## In7S10 (R32), (11-20) surface, terminated by S over 2 S, from the bulk band edges
hybrid DFT (HSE06) results
IP: 6.79 eV

## Sr2Ti6O13 (C2/m), (100) surface, ending in half a plane of O over Sr, from the bulk band edges
hybrid DFT (HSE06) results
IP: 3.62 eV

## Mg2Si (Fm-3m), (331) surface, ending in Mg over Si, from the bulk band edges
hybrid DFT (HSE06) results
IP: 3.89 eV

## V2O5 (C2/m), (311) surface, ending in half a plane of O over V, half a plane of O and O, from the bulk band edges
hybrid DFT (HSE06) results
IP: 9.32 eV

## Ba2YCu5S6 (C2/m), (010) surface, ending in Ba2YCu5S6 over Ba2YCu5S6, from the bulk band edges
hybrid DFT (HSE06) results
IP: 4.56 eV

## AgBaLaTe3 (Cmcm), (011) surface, terminated by Ag over Te, from the bulk band edges
hybrid DFT (HSE06) results
IP: 5.58 eV

## Ge4SeS3 (P-1), (1-12) surface, ending in SeS over 2 S, from the bulk band edges
hybrid DFT (HSE06) results
IP: 5.53 eV

## zinc-blende magnesium telluride, (210) surface, terminated by half a plane of Te over Mg, from the bulk band edges
r²SCAN+rVV10 results
IP: 6.74 eV

## Mg2O4Zr (C2/m), (11-1) surface, terminated by O over O and Mg, from the bulk band edges
hybrid DFT (HSE06) results
IP: 7.05 eV

## CdAs2 (I4122), (100) surface, ending in As over 2 Cd, from the bulk band edges
hybrid DFT (HSE06) results
IP: 5.50 eV

## Ca4F10Mn (R-3m), (01-15) surface, terminated by 5 F over Ca4Mn, from the bulk band edges
hybrid DFT (HSE06) results
IP: 7.29 eV

## IrO6Sr3 (P2_1/c), (10-1) surface, terminated by O over O and O, from the bulk band edges
hybrid DFT (HSE06) results
IP: 5.92 eV